Q: What does r2SCAN+rVV10 give for a rearranged form of fluorinated α-Al2O3(1-102), with terminal F and bridging F, after adsorbing 6.6 HF per nm² (1.22 nm² cell) (remark: a rebuilt layer, which a real surface needn't reach; from a provisional projection)?
A: The average ICOHP of the intact F–Al back bonds before surface modification (lifted surface F bonded to 1 added H) is -4.85 eV and the mean ICOHP per surviving F–Al back bond on the modified surface (lifted surface F bonded to 1 of the added H atoms) is -5.65 eV.

Q: What does r2SCAN molecular dynamics give for one impact of a neutral 25 eV Ar atom on single layer of WSe<sub>2</sub> (incident along the normal, aimed at a point 0.1 Å from the middle of the widest gap between the top atoms, on a line that passes 1.81 Å from Se at the top and 1.94 Å from Se at the top, slab at 0 K) (remark: not checked against measurements; one trajectory, not a mean)?
A: The E<sub>kin</sub>(reflected Ar) is 4.86 eV, the E<sub>out</sub>/E<sub>in</sub> for reflected Ar is 19.4 %, the angle of reflection θ<sub>r</sub> of Ar relative to the normal is 1 deg and the angle between the incident and final velocities of the scattered Ar is 179 deg.

Q: What does r2SCAN on r2SCAN+rVV10 geometries give for a (001) slab in vacuum with 3 cation layers cleaved from bulk α-PbO<sub>2</sub>-type SnO<sub>2</sub> (space group Pbcn) (indexed on a 4.7 × 5.7 × 5.2 Å cell, bare) (remark: not checked against measurements)?
A: The specific surface energy (mean of both faces) is 1.71 J/m², the ΔE vs. bulk rutile (P42/mnm) is 1015.3 meV per cation, the energy of the bulk counterpart above bulk rutile (P42/mnm) is 50.4 meV per cation and the magnitude of the vacuum-level offset between the two faces is 0.00 eV.

Task: estimate the RPBE result for diffusion of the pair of substitutional O and a vacancy on N sites along the Σ7 (21-30) twin boundary in WC-type TaN (remark: not checked against measurements).
Answer: defect segregation energy, E<sub>seg</sub>, from the TaN bulk to the boundary (negative for attraction) -3.96 eV

Task: estimate the r²SCAN result for the Al<sub>Hf</sub>-Ta<sub>Hf</sub> complex in monoclinic hafnium oxide (charge 0, atom: O with 1 Al at 2.02 Å, 1 Ta at 2.05 Å and 1 Hf at 2.13 Å, 2.0 Å from the defect).
Answer: QTAIM atomic charge of O in the ground state -1.35 e and O Bader charge variation ΔQ with respect to the perfect lattice -0.06 e

Task: estimate the HSE result for the N<sub>O</sub>-H<sub>i</sub> complex in rock-salt magnesium oxide (charge +1, spin 1/2, about Cs symmetry, nucleus: O with 6 Mg at 2.07 to 2.16 Å, 2.93 Å from the atom with the most spin, mean of 2 alike).
Answer: ¹⁷O isotropic hyperfine coupling constant -8.66 MHz, ¹⁷O dipolar hyperfine coupling T (A∥ = a<sub>iso</sub> + 2T) -10.8 MHz, ¹⁷O quadrupole coupling constant -1.20 MHz, nuclear quadrupole coupling asymmetry η 0.54, N↑ − N↓ in the atom's Voronoi cell 0.062 electrons and spin-up minus spin-down s occupation in the atom's PAW sphere 0.002 electrons

Q: What does ωB97X-D3(BJ) give for the entrance-channel complex of the gas-phase Al(C<sub>2</sub>H<sub>5</sub>)<sub>2</sub>Cl + HCl → Al(C<sub>2</sub>H<sub>5</sub>)Cl<sub>2</sub> + C<sub>2</sub>H<sub>6</sub> protolysis (singlet)?
A: The ΔS with respect to the free reactants at 298 K and 1 bar is -127.8 J/(mol K) and the Hirshfeld fragment charge (first reactant) is -0.21 e.

Q: What does r2SCAN-D4//ωB97X-D3(BJ) give for the gas-phase dissociative ionization e⁻ + Hf(GeH3)(NMe2)3 → Hf(NMe2)3 + GeH3⁺ + 2 e⁻ (remark: not checked against measurements)?
A: The 0 K thermochemical threshold energy is 11.19 eV.

Q: What does HSE give for a Si vacancy near the SiO<sub>2</sub>/4H-SiC(1-100) interface (1.1 Å into the 4H-SiC from interface 2, at a site bonded to 3 C + 1 O) (remark: one site in one model; includes a wider rearrangement of the stack; its rebonding leaves an atom further out short of a bond; not converged with the cell's size; a broken-symmetry spin state; this method missed its lab check)?
A: The mass-weighted distortion ΔQ (-2/-3) is 0.9 amu^½ Å.

Q: What does HSE06 ΔSCF give for an O atom (bonded to 2 Si at 1.63 to 1.64 Å with an angle of 140°; 4.7 Å from the defect's centre; 5.3 Å into the amorphous SiO2 from the interface) at an O vacancy (charge 0; 4.3 Å into the amorphous SiO2 from the interface) in a stack of GaN(1-100) with an overlayer of SiO<sub>2</sub> (remark: atoms' shifts narrowly missed their lab check; one small model of the interface)?
A: The O 1s core-level shift relative to the same atom in the defect-free structure is -0.06 eV.

Task: estimate the r2SCAN+rVV10 result for the reaction Ge-Se + CH3OH → Ge-OCH3 + H-Se of one molecule with one Ge-Se bond in amorphous GeSe (at one 2.4 Å bond picked as typical, with the attacked Ge bonded to 2 Se and 2 Ge, and the leaving Se to 2 Ge at an angle of 96° to the bond) (remark: a learned potential made the glass).
Answer: zero-point correction ΔE<sub>ZPE</sub> for the intact molecule adjacent to the bond before reaction (vs. isolated molecule and pristine glass) 0.04 eV and ΔE<sub>ZPE</sub> at the TS (vs. free gas + empty glass) -0.12 eV

Q: What does HSE give for vanadium (V, which isn't a vacancy) on Mg's site in MgZn3Se4 (P-43m) (an ordered alloy) (remark: less sure for a partly filled d or f shell; the host's gap may be too narrow; this method missed its lab check)?
A: The trap level E<sub>t</sub> − E<sub>v</sub> (1+/0) is 1.48 eV and the trap depth E<sub>c</sub> − E<sub>t</sub> (1+/0) is 1.16 eV.

Q: What does r2SCAN+rVV10 give for a free-standing (111) film of 5 cation layers cut from cubic (fluorite, Fm-3m) CeO2 (with 2 × (O added as a peroxide) on each face per 51 Å² cell) (remark: not checked against measurements)?
A: The average Bader charge on the cations of cation plane 1, counting inwards from the surface (mean of the two sides) is 2.37 e, the average Bader charge on the cations of cation plane 2, counting inwards from the surface (mean of the two sides) is 2.39 e and the average Bader charge on the cations of cation plane 3, counting inwards from the surface (mean of the two sides) is 2.39 e.

Q: What does a collision-limit estimate on r2SCAN-D4//PBE0-D3(BJ) give for the gas-phase reaction In(OAc)3 → In(OAc)2 + OAc (remark: not checked against measurements)?
A: The log10 of an upper bound on the high-pressure rate constant in s⁻¹ at 200 °C is -20.2, the log10 of an upper bound on the high-pressure rate constant in s⁻¹ at 300 °C is -13.1 and the log10 of an upper bound on the high-pressure rate constant in s⁻¹ at 400 °C is -8.1.

Q: What does HISS give for the Al<sub>C</sub> defect in 4H-silicon carbide (on the quasi-cubic site of C, net spin 1 μB at charge +4 and 2 μB at charge +3) (remark: it has rearranged away from the named sites; the spin is unsure; an unsure charge correction; such values missed their lab check)?
A: The vertical emission energy for recombination of a conduction band electron with the defect in charge state +4 is 1.90 eV and the E<sub>opt</sub> (vertical), hole photoionization to the valence band from charge +4 is 1.78 eV.

Task: estimate the RPBE ΔSCF on r2SCAN+rVV10 geometries result for a Zn atom (in C2H5Zn; bonded to C, and to 3 Ta of the surface) of reacted ZnEt2 (split into C2H5Zn (on Ta) and C2H5 (on Ta)) on bare (110)-oriented tantalum surface (coverage 0.81 per nm²) (remark: not checked against measurements; other products may be lower).
Answer: work-function-corrected Zn 2p3/2 core-level shift relative to Zn bonded to 2 C in gaseous ZnEt2 (adsorbate-free surface Φ added) -2.48 eV

Task: estimate the HSE result for interstitial H near the interface of Al2O3 on cation-terminated In0.5Ga0.5As(001) (0.6 Å into the amorphous Al2O3 from interface 1, the upper cation-terminated (001) face of In0.5Ga0.5As against Al2O3, bonded to 1 O at charge +1, bonded to 1 O at charge -1) (remark: one site in one model; one charge is only metastable; the H stays a proton, with its electrons on the stack's own atoms; not converged with the cell's size; this method missed its lab check).
Answer: (+1/0) charge transition level above the VBM of In<sub>0.5</sub>Ga<sub>0.5</sub>As 1.71 eV, CTL (+1/0) depth below the In<sub>0.5</sub>Ga<sub>0.5</sub>As CBM -1.19 eV, defect level (+1/0) above E<sub>V</sub> of a-Al<sub>2</sub>O<sub>3</sub> 4.05 eV and depth of the (+1/0) defect level below the conduction band edge of amorphous Al<sub>2</sub>O<sub>3</sub> 1.39 eV

Task: estimate the HSE result for the B<sub>Be</sub>-B<sub>Be</sub> complex in wurtzite beryllium oxide (P6<sub>3</sub>mc) (in its lowest form at each charge) (remark: not checked against measurements).
Answer: ε(0/-1) − E<sub>VBM</sub> at ΔV/V = -1.5% (hydrostatic) 7.714 eV, ε(0/-1) − E<sub>VBM</sub> at ΔV/V = +1.5% (hydrostatic) 7.465 eV, ε(0/-1) − E<sub>VBM</sub> at -2% biaxial (001) strain 7.923 eV, ε(0/-1) − E<sub>VBM</sub> at +2% biaxial (001) strain 7.129 eV, (0/-1) charge transition level above the VBM at -1% strain under uniaxial stress along [100], most favorable defect orientation 7.682 eV and (0/-1) charge transition level above the VBM at +1% strain under uniaxial stress along [100], most favorable defect orientation 7.602 eV

Task: estimate the r2SCAN+rVV10 result for the added Zr atom (originally bonded to 6 F) carrying 1 PEt3 on β-ZrF<sub>4</sub>(100) with one added ZrF<sub>4</sub> unit (1.54 nm² cell) (remark: a state may be metastable).
Answer: Zr Bader charge 2.76 e, sum of the Bader charges of the ligands 0.26 e, distance the Zr atom is displaced outwards -0.04 Å, smallest bond length linking the zirconium atom to the surface 1.97 Å and CN of Zr to the surface (remaining bonds, excluding ligands) 4

Q: What does r²SCAN give for a single Sn impurity in porous organosilicate glass (SiCOH) with methyl groups numbering two-thirds of the Si atoms (charge 0, mean over cells' lowest sites) (remark: not checked against measurements; the glass is a bond-switching model)?
A: The dissolution energy relative to bulk Sn is 2.14 eV and the solution energy referenced to the isolated Sn atom is -0.99 eV.

Q: What does DD-RSH-CAM give for the K<sub>Ga</sub> defect in indium gallium zinc oxide (R3m) (remark: the host's gap may be too wide)?
A: The trap level E<sub>t</sub> − E<sub>v</sub> (0/1-) is 1.90 eV and the trap depth E<sub>c</sub> − E<sub>t</sub> (0/1-) is 2.58 eV.

Task: estimate the r2SCAN+rVV10//rev-vdW-DF2 result for the reaction Ti(N(CH3)2)2(NH3)(Cp)* → Ti(N(CH3)2)(NH3)(Cp)* + N(CH3)2* on N/Ti-terminated TiN(100) (remark: the same calculation in rev-vdW-DF2 missed its lab check; the barrier may be too low, as DFT didn't follow the whole path).
Answer: forward barrier E<sub>a</sub>,fwd, referenced to the adsorbed reactant 0.38 eV

Task: estimate the HSE06 on r2SCAN+rVV10 geometries result for zb-GaN with 2.08% As on the anion sublattice (stress-free, Ga48N47As cell) (remark: this method missed its lab check).
Answer: computed E<sub>gap</sub> (counting any defect levels) 2.63 eV

Task: estimate the PW6B95-D3(BJ)//ωB97X-D3(BJ) result for the reaction of Hf(CH<sub>3</sub>O)<sub>4</sub> with PH<sub>3</sub> to form Hf(CH<sub>3</sub>O)<sub>3</sub>(PH<sub>2</sub>) and CH<sub>3</sub>OH in the gas phase (remark: the same calculation in ωB97M-V missed its lab check on activation energies; the saddle lies below the separated products).
Answer: enthalpy barrier at 298 K with respect to the free reactants on the singlet potential energy surface 103.0 kJ/mol